DFT results

Crystal, Space group, Case, Functional, Remark, Result
L12 Ni3Ge, -, -, r²SCAN, -, density 9.37 g/cm³; energy above competing phases -37 meV/atom; cohesive energy 4.70 eV/atom; states at Fermi level 0.53 per eV per atom
Ge2Te3, "R-3m, rhombohedral", temperature: 300, r2SCAN+rVV10, "without scattering by electrons; metallic, and in good metals electrons carry most of the heat; the lattice part leaves out scattering by electrons, so may be too high", lattice thermal conductivity in r2SCAN with dispersion forces at 300 K in the best direction 2.5 W/(m K); mean lattice thermal conductivity with one isotope of each element at 300 K by the Boltzmann equation in r2SCAN 1.90 W/(m K); lattice thermal conductivity along a at 300 K by the Boltzmann equation in r2SCAN 2.48 W/(m K); lattice thermal conductivity along b at 300 K by the Boltzmann equation in r2SCAN 2.48 W/(m K); lattice thermal conductivity along c at 300 K by the Boltzmann equation in r2SCAN 0.67 W/(m K)
Ba2YReO6, Fm-3m, -, r²SCAN, -, formation energy -2.92 eV per atom
Ag2HgSiTe4, "I-4, tetragonal", "temperature: 600, bands: hse06, carriers: holes, doping: 19", "AMSET without the carriers' screening of phonons (r2SCAN's bands fitted to HSE06's, with spin-orbit coupling)", -, mobility of holes at 600 K by AMSET 27 cm²/(V s); mobility of holes at 600 K by AMSET along the second-best axis 25 cm²/(V s); share of polar phonons in the pure crystal's scattering of holes at 600 K 92 %; rate at which polar phonons scatter holes in the pure crystal at 600 K 103.9 per ps; mobility with 10¹⁹ holes per cm³ at 600 K by AMSET 24 cm²/(V s); conductivity with 10¹⁹ holes per cm³ at 600 K by AMSET 39 S/cm